## iridium platinum palladium silicide (IrPt2PdSi4) in Pm
revTPSS results
remark: doubtful: it includes the strain energy of another functional's geometry
E_form: -0.71 eV atom⁻¹